Calculated properties

We ran r2SCAN on O₂Rb₂ (Immm) and found that its VB1–VB2 splitting is 0.36 eV.
When AgOSSb (Pbcm) is calculated with r2SCAN, the VB1–VB2 splitting is 0.00 eV.
When Cd₄KP₂Sb (R3̄m) is calculated with r2SCAN+rVV10, the VB1–VB2 splitting is 0.00 eV.
When C₈H₅NO₃ (P2₁/c) is calculated with r2SCAN+rVV10, the VB1–VB2 splitting is 0.00 eV.
We ran r2SCAN on Al₅NaO₁₂Ti₂ (Pbam) and found that its VB1–VB2 splitting is 0.00 eV.
When C₁₄H₁₄S₂ (P2₁/c) is calculated with r2SCAN+rVV10, the VB1–VB2 splitting is 0.00 eV.
We ran r2SCAN on CaMoO₄ (I4₁/amd) and found that its VB1–VB2 splitting is 0.01 eV.
We ran r2SCAN+rVV10 on CsRbS (P4/nmm) and found that its VB1–VB2 splitting is 0.00 eV.